monolayer NbOBr2 (NbOI2 type), at +2% biaxial strain, in a form with no polar shift, on the polar form's lattice; r²SCAN+rVV10 (remark: not checked against measurements); energy relative to the polar form 142.89 meV per 8-atom cell
monolayer NbOCl2 (NbOI2 type), at +4% strain along the metal-oxygen chain axis with the other axis held, in a form with no polar shift, on the polar form's lattice; r2SCAN meta-GGA (remark: not checked against measurements); energy relative to the polar form 427.28 meV per 8-atom cell